Calculations on Tl at the Σ9 (221)[1-10] symmetric tilt grain boundary in fcc Au (one solute atom per 0.77 nm²) with PBEsol (remark: the same calculation in r2SCAN missed its lab check) yield a solute binding energy at the most stable site relative to a substitutional site in bulk Au, negative if bound of -0.45 eV.